DFT results

## Cd3Y3RhCuZn (#190), using the Mg3Y3RhCuZn cell parameters
r2SCAN results
average distance from each atom to its closest neighbor: 2.843 Å
mean distance between the cadmium site and the 12 closest atoms: 3.115 Å